Calculated properties

compound  symmetry  system  theory  calculated band gap [eV]  lab value
ordered Zn0.75Cd0.25Te  P-43m  -  PBE0  2.71  -
NaZnAs  P4/nmm  on the lattice of NaFeAs  LDA  0.76  -
cubic Laves phase SrRh2  -  -  MS2  0.00  band gap 0 eV (C15, a metal, no gap)
C  Fd-3m  -0.8% uniaxial strain along [001]  PBEsol  3.81  C (diamond, Fd-3m): band gap 5.45 eV (undoped)